Computed values

MoH2Cp2* → MoH2(Cp)* + (Cp)* on Mo(321) precovered with 10.8 H per nm², 1.67 nm² cell
functional: rev-vdW-DF2
r(Mo···C) of the scissile bond in the transition structure: 2.76 Å
abs(ν_imag) at the TS, rigid slab: 42 cm-1
net QTAIM charge on the adsorbate in the transition state: -1.27 e
ZPE correction to the forward barrier: 0.00 eV